Calculated properties

## N on O's site near the interface of amorphous SiO2 on amorphous InGaZnO4, 5.5 Å into the amorphous SiO2 from interface 1, at a site bonded to 2 Si
TASK results
remark: one site in one model; includes a wider rearrangement of the stack; not converged with the cell's size; an unsure charge correction; the same calculation in HSE06 missed its lab check
(+3/+2) charge transition level above the VBM of amorphous InGaZnO4: 0.46 eV

## oxygen interstitial near the heterointerface of an amorphous HfO2 film on amorphous InGaZnO4, 3.2 Å into the amorphous HfO2 from interface 2, bonded to 1 Hf + 1 O at charge +2, bonded to 1 Ga + 2 In + 1 Zn at charge -2
TASK results
remark: one site in one model; one charge is only metastable; the glass itself may hold the carrier; the defect moves or rebonds away from this site; not converged with the cell's size; its depth differs with its charge; the same calculation in HSE06 missed its lab check
(+2/0) charge transition level above the VBM of amorphous InGaZnO4: -0.03 eV
(-1/-2) charge transition level above the VBM of amorphous InGaZnO4: -0.07 eV

## oxygen interstitial near the heterointerface of an amorphous Al2O3 film on amorphous InGaZnO4, on the a-Al2O3 side, 0.9 Å from interface 2, bonds: 2 O at charge +2, 3 Al at charge -2
TASK results
remark: one site in one model; a metastable level in HSE06; not converged with the cell's size; the same calculation in HSE06 missed its lab check
(0/-1) charge transition level above the VBM of amorphous InGaZnO4: 1.20 eV